[r2SCAN+rVV10] SnCdTl2Se4 [I-42m]: main component V_zz of the EFG tensor at Se = 25.3 ×10²¹ V/m², Se-site field-gradient asymmetry parameter = 0.49
[r2SCAN] TiPd6Sn [P4/mmm]: main component V_zz of the EFG tensor at Ti = 0.45 ×10²¹ V/m², Ti-site field-gradient asymmetry parameter = 0.00, Ti quadrupolar coupling constant C_Q (absolute value) = 2.71 MHz, highest NQR transition frequency for Ti = 0.580 MHz, main component V_zz of the EFG tensor at Sn = 1.26 ×10²¹ V/m², Sn-site field-gradient asymmetry parameter = 0.00
[r2SCAN] KLiPaS3 [Cmcm]: main component V_zz of the EFG tensor at K = -0.31 ×10²¹ V/m², K-site field-gradient asymmetry parameter = 0.83, K quadrupolar coupling constant C_Q (absolute value) = 0.451 MHz, highest NQR transition frequency for K = 0.250 MHz, main component V_zz of the EFG tensor at Li = -0.049 ×10²¹ V/m², Li-site field-gradient asymmetry parameter = 0.78
[r2SCAN] GaNi3 [P6_3/mmc]: main component V_zz of the EFG tensor at Ni = -2.81 ×10²¹ V/m², Ni-site field-gradient asymmetry parameter = 0.32, Ni quadrupolar coupling constant C_Q (absolute value) = 11.0 MHz, highest NQR transition frequency for Ni = 5.60 MHz, main component V_zz of the EFG tensor at Ga = -0.94 ×10²¹ V/m², Ga-site field-gradient asymmetry parameter = 0.39
[r2SCAN+rVV10] ScPS4 [P21/c]: main component V_zz of the EFG tensor at Sc = -1.48 ×10²¹ V/m², Sc-site field-gradient asymmetry parameter = 0.71, Sc quadrupolar coupling constant C_Q (absolute value) = 7.89 MHz, highest NQR transition frequency for Sc = 1.60 MHz, main component V_zz of the EFG tensor at P = -1.69 ×10²¹ V/m², P-site field-gradient asymmetry parameter = 0.41
[r2SCAN] Cd5Rh2 [Pbam]: main component V_zz of the EFG tensor at Rh = -2.87 ×10²¹ V/m², Rh-site field-gradient asymmetry parameter = 0.83
[r2SCAN] Hf3Mo3As2P [P-62m]: main component V_zz of the EFG tensor at Hf = 13.6 ×10²¹ V/m², Hf-site field-gradient asymmetry parameter = 0.76, Hf quadrupolar coupling constant C_Q (absolute value) = 1110 MHz, highest NQR transition frequency for Hf = 223 MHz, main component V_zz of the EFG tensor at Mo = 3.58 ×10²¹ V/m², Mo-site field-gradient asymmetry parameter = 0.51
[r2SCAN] ScPdAcSe3 [P2_1/m]: main component V_zz of the EFG tensor at Sc = -1.67 ×10²¹ V/m², Sc-site field-gradient asymmetry parameter = 0.66, Sc quadrupolar coupling constant C_Q (absolute value) = 8.89 MHz, highest NQR transition frequency for Sc = 1.82 MHz, main component V_zz of the EFG tensor at Ac = 12.9 ×10²¹ V/m², Ac-site field-gradient asymmetry parameter = 0.20
[r2SCAN+rVV10] C16H12N2O8Zn [Fdd2]: main component V_zz of the EFG tensor at N = -1.84 ×10²¹ V/m², N-site field-gradient asymmetry parameter = 0.42, N quadrupolar coupling constant C_Q (absolute value) = 0.910 MHz, highest NQR transition frequency for N = 0.778 MHz, main component V_zz of the EFG tensor at Zn = 1.59 ×10²¹ V/m², Zn-site field-gradient asymmetry parameter = 0.33
[r2SCAN] Sn4GaPd3Y2 [P-4m2]: main component V_zz of the EFG tensor at Y = 5.10 ×10²¹ V/m², Y-site field-gradient asymmetry parameter = 0.07, main component V_zz of the EFG tensor at Ga = -3.02 ×10²¹ V/m², Ga-site field-gradient asymmetry parameter = 0.00, Ga quadrupolar coupling constant C_Q (absolute value) = 12.5 MHz, highest NQR transition frequency for Ga = 6.24 MHz
[r2SCAN+rVV10] MgTc2O8 [P-3m1]: main component V_zz of the EFG tensor at Mg = 0.107 ×10²¹ V/m², Mg-site field-gradient asymmetry parameter = 0.00, Mg quadrupolar coupling constant C_Q (absolute value) = 0.515 MHz, highest NQR transition frequency for Mg = 0.154 MHz, main component V_zz of the EFG tensor at Tc = 1.04 ×10²¹ V/m², Tc-site field-gradient asymmetry parameter = 0.00
[r2SCAN+rVV10] C6H20BGaO [P-1]: main component V_zz of the EFG tensor at Ga = -26.3 ×10²¹ V/m², Ga-site field-gradient asymmetry parameter = 0.50, Ga quadrupolar coupling constant C_Q (absolute value) = 109 MHz, highest NQR transition frequency for Ga = 56.7 MHz, main component V_zz of the EFG tensor at B = -1.09 ×10²¹ V/m², B-site field-gradient asymmetry parameter = 0.95